{"formula": "reaction Zn(iPr-amd)(C2H5)* → Zn(iPr-amd)* + C2H5* on Co(0001)", "case": "iPr-amd: N,N'-diisopropylacetamidinate", "xc": "optB88-vdW//rev-vdW-DF2", "remark": "this method puts whole depositions too far uphill", "reaction energy E_rxn, non-interacting separate adsorbates [eV]": -0.04}
{"formula": "monoclinic zirconium(IV) oxide", "sg": "P21/c, monoclinic", "case": "La_Zr-Nb_Zr associate, charge +1, spin 1/2, about C1 symmetry, nucleus: Nb with 7 O at 1.87 to 2.30 Å, part of the defect, 4.65 Å from the atom with the most spin", "xc": "DD-PBE0 on HSE06 geometries", "remark": "a lower, rearranged state exists", "local spin population from Voronoi analysis [electrons]": 0.000}
{"formula": "the reaction NH3* → NH2* + H* on Ru(10-15) precovered with 1.8 (Cp) per nm²", "case": "1.69 nm² cell", "xc": "harmonic transition-state theory on RPBE//rev-vdW-DF2", "base-10 logarithm of the forward reaction rate constant in s⁻¹ at 200 °C": 4.0, "base-10 logarithm of the forward reaction rate constant in s⁻¹ at 300 °C": 5.6, "base-10 logarithm of the forward reaction rate constant in s⁻¹ at 400 °C": 6.6, "log₁₀(k_−1/s⁻¹), reverse step, per site with θ = 1 for each reacting adsorbate, T = 300 °C": -1.2}
{"formula": "amorphous GaZnO_x (Ga/Zn = 1/5)", "case": "Zn atom (bonded to 4 O; 3.54 Å from the defect) at an O vacancy holding two H (charge +2; as one H on metal and a hydroxyl; the missing O was bonded to 4 Zn; nearest metals Zn at 1.9 Å, Zn at 2.0 Å, Zn at 2.4 Å, Zn at 2.7 Å and Zn at 3.5 Å)", "xc": "r²SCAN", "remark": "such values missed their lab check; a learned potential made the glass", "⁶⁷Zn quadrupolar coupling constant C_Q [MHz]": 7.5, "electric-field-gradient (EFG) asymmetry η": 0.09}
{"formula": "ZnO:S (wurtzite, 2.08% of anion sites substituted)", "case": "unstressed, Zn48O47S simulation cell, collective (uniform) polarization switching through a layered hexagonal intermediate structure", "xc": "r²SCAN", "remark": "not checked against measurements", "energy barrier for polarization reversal [meV per formula unit]": 126.8, "end-point energy difference of the switching path (final minus initial) at fixed dopant arrangement [meV per formula unit]": 0.0, "Ps = ΔP/2 along the c axis [μC cm⁻²]": 84.4}
{"formula": "polar orthorhombic (Pca21) ZrO2 with N on 1.56% of the anion sites and F on 1.56% of the anion sites", "case": "stress-free, Zr32O62NF cell, uniform polarization reversal with oxygen crossing the cation planes, through Pbcm", "xc": "r²SCAN+rVV10", "remark": "not checked against measurements", "energy barrier for polarization reversal [meV per formula unit]": 129.9, "end-point energy difference of the switching path (final minus initial) at fixed dopant arrangement [meV per formula unit]": 3.0, "Ps = ΔP/2 along the c axis [μC cm⁻²]": 65.8}
{"formula": "metathesis reaction TaHI4 + BH3 → TaH2I3 + BH2I in the gas phase", "xc": "ωB97X-D3(BJ)", "newly formed Ta–H bond distance in product 1 [Å]": 1.74, "BO_Mayer(Ta–H) of the new bond in product 1": 0.97, "Hirshfeld atomic charge of tantalum in product 1 [e]": 0.38, "distance between the newly bonded B and I atoms in the second product [Å]": 2.10, "Mayer bond order of the new B-I bond in the second product": 1.36, "net charge on B in the second product from Hirshfeld population analysis [e]": 0.12}
{"formula": "4H-carborundum", "case": "Na_C, 4H, Na on the C(h) site, off-center (interstitial–vacancy-like), q = +2, 1 unpaired electron, 1×10²⁰ cm⁻³, no free-carrier scattering, direction-averaged", "xc": "PBEsol (partly with r²SCAN force constants) + T-matrix and Boltzmann transport", "remark": "the same calculation in r2SCAN missed its lab check on dopants that give free carriers; leaves out scattering by the defect's spin or reorientation; may not be converged in the phonon mesh; from a small supercell, whose images affect the defect strongly; rough, as a distortion around the defect is nearly unstable; sensitive to a small gap between the defect's levels", "lattice thermal conductivity at room temperature with defect scattering from the mass difference only [W/(m·K)]": 393}